Calculated properties

r2SCAN+U gives Cs8Mn5F24 (space group P4/mmm) a density of 4.29 g/cm³ and an energy above competing phases of 17 meV/atom.
r2SCAN+rVV10 predicts that Cs<sub>2</sub>AgCl<sub>4</sub> (space group I4/mmm, tetragonal) has a density of 3.90 g/cm³, an energy above competing phases of 23 meV/atom, a cohesive energy of 3.08 eV/atom and a states at Fermi level of 0.40 per eV per atom.
r2SCAN predicts that Na<sub>3</sub>MgVO<sub>5</sub> (space group C2/m, monoclinic) has a density of 3.55 g/cm³, an energy above competing phases of 149 meV/atom and a cohesive energy of 4.70 eV/atom.
r2SCAN+rVV10 predicts that BiSbIBr (space group C2/m, monoclinic) has a density of 6.23 g/cm³, an energy above competing phases of 25 meV/atom and a cohesive energy of 2.49 eV/atom.
r2SCAN+rVV10 predicts that NiBi<sub>3</sub> (space group Pnma, orthorhombic) has a density of 10.90 g/cm³, an energy above competing phases of 13 meV/atom, a cohesive energy of 3.13 eV/atom and a states at Fermi level of 0.46 per eV per atom. Measurements on it find a density of 10.9 g/cm³ (single crystal, X-ray density, X-ray diffraction).
r2SCAN predicts that NaCuCd (space group Imma, orthorhombic) has a density of 5.67 g/cm³, a cohesive energy of 1.98 eV/atom and a states at Fermi level of 0.34 per eV per atom.
r2SCAN+rVV10 gives Rb2NiBr6 (space group Fm-3m) a density of 4.47 g/cm³, an energy above competing phases of 30 meV/atom and a cohesive energy of 2.84 eV/atom.
r2SCAN gives LaPt<sub>2</sub>Sn<sub>2</sub> (space group P2<sub>1</sub>/m, monoclinic) a density of 11.17 g/cm³, an energy above competing phases of -36 meV/atom, a cohesive energy of 5.35 eV/atom and a states at Fermi level of 0.49 per eV per atom.
r2SCAN+U predicts that FePa2O6 (space group Immm) has a density of 9.13 g/cm³.
PBE predicts that Ta<sub>4</sub>Ni<sub>4</sub>OsB<sub>2</sub> (space group Cmmm, orthorhombic) has a density of 13.96 g/cm³, an energy above competing phases of 21 meV/atom, a cohesive energy of 7.08 eV/atom and a states at Fermi level of 0.41 per eV per atom.
r2SCAN predicts that ScOsBe2B2 (space group Cmmm) has a density of 7.33 g/cm³, an energy above competing phases of 253 meV/atom, a cohesive energy of 5.71 eV/atom and a states at Fermi level of 0.31 per eV per atom.
r2SCAN gives Co<sub>3</sub>Ir (space group P6<sub>3</sub>/mmc, hexagonal) a density of 13.00 g/cm³, an energy above competing phases of 16 meV/atom, a cohesive energy of 5.31 eV/atom and a states at Fermi level of 0.76 per eV per atom.
PBE predicts that LuHfRh2 (space group Fm-3m) has a density of 12.74 g/cm³, an energy above competing phases of 38 meV/atom, a cohesive energy of 6.37 eV/atom and a states at Fermi level of 0.82 per eV per atom.
r2SCAN gives LuBi(BO<sub>3</sub>)<sub>2</sub> (space group P2<sub>1</sub>/m, monoclinic) a density of 7.20 g/cm³, an energy above competing phases of 60 meV/atom and a cohesive energy of 6.20 eV/atom.
r2SCAN gives La<sub>2</sub>V<sub>2</sub>As<sub>2</sub>O<sub>3</sub> (space group I4/mmm, tetragonal) a density of 6.19 g/cm³, a cohesive energy of 5.87 eV/atom and a states at Fermi level of 0.282 per eV per atom.
r2SCAN gives NaCuMn<sub>3</sub>Se<sub>4</sub> (space group Pmn2<sub>1</sub>, orthorhombic) a density of 4.40 g/cm³, an energy above competing phases of 12 meV/atom and a cohesive energy of 3.63 eV/atom.
r2SCAN+rVV10 gives Hf2PS2 (space group R-3m) a density of 7.36 g/cm³, an energy above competing phases of 37 meV/atom, a cohesive energy of 6.24 eV/atom and a states at Fermi level of 0.27 per eV per atom.
r2SCAN+rVV10 predicts that KCdP (space group P63/mmc) has a density of 3.73 g/cm³, an energy above competing phases of 13 meV/atom and a cohesive energy of 2.40 eV/atom.
r2SCAN predicts that BaLaF5 (space group P4/mmm) has a density of 5.66 g/cm³, an energy above competing phases of 29 meV/atom and a cohesive energy of 5.83 eV/atom.
r2SCAN gives TaMnBe (space group Amm2, orthorhombic) a density of 10.66 g/cm³, an energy above competing phases of 63 meV/atom, a cohesive energy of 5.12 eV/atom and a states at Fermi level of 0.67 per eV per atom.
PBE predicts that Ge<sub>2</sub>SiO<sub>6</sub> (space group C2, monoclinic) has a density of 3.55 g/cm³, an energy above competing phases of 19 meV/atom and a cohesive energy of 5.39 eV/atom.
r2SCAN+U gives LiMnMo<sub>2</sub>O<sub>8</sub> (space group P-1, triclinic) a density of 4.03 g/cm³ and an energy above competing phases of 19 meV/atom.
r2SCAN+U gives LiVF<sub>3</sub> (space group R3c, rhombohedral) a density of 3.51 g/cm³ and an energy above competing phases of 23 meV/atom.
r2SCAN predicts that RbMg(CO<sub>3</sub>)F (space group P-62m, hexagonal) has a density of 3.40 g/cm³, an energy above competing phases of -12 meV/atom and a cohesive energy of 5.23 eV/atom.